Simulation summary

double perovskite Ba2InTaO6, In-on-Ta antisite defect, under the most favorable growth conditions for the defect by r²SCAN with HSE06 band edges (remark: further charges may be stable) -> formation energy with Fermi level in mid gap -1.45 eV
Ba3Ir(CN)3(10-10) surface (P63/m), N termination above Ba, from the bulk band edges by DFT-HSE06 -> electron affinity 1.06 eV
monoclinic LaPt2Ge2(001) surface (P21/c), Ge termination above LaPtGe by DFT-r2SCAN -> tensile surface stress averaged over directions 2.3 N/m
KAlH4P4O14(010) surface (P-1), half a layer of KH2 termination above O by r²SCAN+rVV10 -> tensile surface stress averaged over directions 0.1 N/m
Ti5Si (R32), (01-12) surface, ending in half a plane of TiSi over Ti by DFT-r2SCAN -> work function 3.85 eV
δ-Ni3Sb(100) surface, Ni3Sb termination above Ni3Sb by DFT-r2SCAN -> work function 4.72 eV
Ca4GeP4 (P42/nmc), substitutional Cr on the Ge site by r²SCAN with HSE06 band edges (remark: further charges may be stable) -> unpaired electrons (charge +1) 1, unpaired electrons (charge 0) 2
zinc-blende ZnS, As diffusing interstitially, charge state -1 by DFT-r2SCAN (remark: this method missed its lab check) -> migration barrier (in all three dimensions) 0.59 eV